Computed values

an added Nb atom in a-Ta75Si25 (atom relaxed after insertion at the largest voids, unweighted mean over sites) was studied in r²SCAN (remark: this method missed its lab check; a learned potential made the glass; some hops end in hardly any well; single hops understate the barrier to diffusion), where its single-hop diffusion barrier, easiest hop equals 1.86 eV and its saddle-point solution energy of the lowest-barrier hop vs. bulk Nb equals 3.17 eV.
Within PBEsol on r²SCAN geometries, an extra Zn atom in amorphous W2C (relaxed from the largest voids, mean over sites) (remark: the same calculation in r2SCAN missed its lab check; a learned potential made the glass; the glass settled further at some sites; some hops don't start from their lowest state; single hops understate the barrier to diffusion) is found to have a single-hop diffusion barrier, easiest hop of 2.34 eV and a saddle-point solution energy of the lowest-barrier hop vs. bulk Zn of 3.34 eV.
an extra K atom in amorphous Ru46W28N26 (relaxed from the largest voids, mean over sites) was studied in PBEsol on r²SCAN geometries (remark: the same calculation in r2SCAN missed its lab check; a learned potential made the glass; single hops understate the barrier to diffusion), where its single-hop diffusion barrier, easiest hop equals 3.25 eV and its saddle-point solution energy of the lowest-barrier hop vs. bulk K equals 4.69 eV.
an added Be atom in a-TiSi (atom relaxed after insertion at the largest voids, unweighted mean over sites) was studied in RPBE on r²SCAN geometries (remark: the same calculation in r2SCAN missed its lab check; a learned potential made the glass; some hops end in hardly any well; single hops understate the barrier to diffusion), where its single-hop diffusion barrier, easiest hop equals 0.92 eV and its saddle-point solution energy of the lowest-barrier hop vs. bulk Be equals 0.92 eV.
Within RPBE on r²SCAN geometries, an added La atom in a-Ti35Al15N50 (atom relaxed after insertion at the largest voids, unweighted mean over sites) (remark: the same calculation in r2SCAN missed its lab check; a learned potential made the glass; single hops understate the barrier to diffusion) is found to have a single-hop diffusion barrier, easiest hop of 1.97 eV.
an added P atom in a-TaB2 (atom relaxed after insertion at the largest voids, unweighted mean over sites) was studied in PBEsol on r²SCAN geometries (remark: the same calculation in r2SCAN missed its lab check; a learned potential made the glass; single hops understate the barrier to diffusion), where its single-hop diffusion barrier, easiest hop equals 1.84 eV and its saddle-point solution energy of the lowest-barrier hop vs. bulk P equals 2.62 eV.
Within r²SCAN, an added Li atom in a-W2C (atom relaxed after insertion at the largest voids, unweighted mean over sites) (remark: this method missed its lab check; a learned potential made the glass; the glass settled further at some sites; other atoms move most in some hops; single hops understate the barrier to diffusion) is found to have a single-hop diffusion barrier, easiest hop of 2.60 eV and a saddle-point solution energy of the lowest-barrier hop vs. bulk Li of 2.51 eV.
Within PBEsol on r²SCAN geometries, an added Ga atom in a-Ti38B25N37 (atom relaxed after insertion at the largest voids, unweighted mean over sites) (remark: the same calculation in r2SCAN missed its lab check; a learned potential made the glass; some hops end in hardly any well; single hops understate the barrier to diffusion) is found to have a single-hop diffusion barrier, easiest hop of 1.14 eV and a saddle-point solution energy of the lowest-barrier hop vs. bulk Ga of 1.84 eV.
Within r²SCAN, an added P atom in a-Cu50Ta50 (atom relaxed after insertion at the largest voids, unweighted mean over sites) (remark: this method missed its lab check; a learned potential made the glass; some hops end in hardly any well; other atoms move most in some hops; single hops understate the barrier to diffusion) is found to have a single-hop diffusion barrier, easiest hop of 0.88 eV.
an added Nb atom in a-Cu50Ta50 (atom relaxed after insertion at the largest voids, unweighted mean over sites) was studied in PBEsol on r²SCAN geometries (remark: the same calculation in r2SCAN missed its lab check; a learned potential made the glass; some hops end in hardly any well; single hops understate the barrier to diffusion), where its single-hop diffusion barrier, easiest hop equals 1.37 eV.
an added B atom in a-Ta39Al14N47 (atom relaxed after insertion at the largest voids, unweighted mean over sites) was studied in RPBE on r²SCAN geometries (remark: the same calculation in r2SCAN missed its lab check; a learned potential made the glass; some hops don't start from their lowest state; single hops understate the barrier to diffusion), where its single-hop diffusion barrier, easiest hop equals 1.06 eV and its saddle-point solution energy of the lowest-barrier hop vs. bulk B equals 1.91 eV.
Within r²SCAN, an extra Sb atom in amorphous Hf41Si11N48 (relaxed from the largest voids, mean over sites) (remark: this method missed its lab check; a learned potential made the glass; single hops understate the barrier to diffusion) is found to have a single-hop diffusion barrier, easiest hop of 2.19 eV and a saddle-point solution energy of the lowest-barrier hop vs. bulk Sb of 3.22 eV.